{"compound": "IrRu3", "space_group": "P63/mmc", "method": "DFT-LDA", "remark": "doubtful: it includes the strain energy of another functional's geometry", "alloy formation energy referenced to the P63/mmc phases of ruthenium and iridium [meV atom⁻¹]": -68.40}